crystal & symmetry & method & result \\
\hline
Na2Al2Te3S & C2 & r2SCAN+rVV10 & centroid of the occupied S 3p PDOS (E_VBM = 0) -2.68 eV \\
AlTa2Ti & #123 & DFT-r2SCAN & mean Ti Bader volume 11.4 Å^3; mean Ta Bader volume 20.5 Å^3; mean Al Bader volume 15.9 Å^3 \\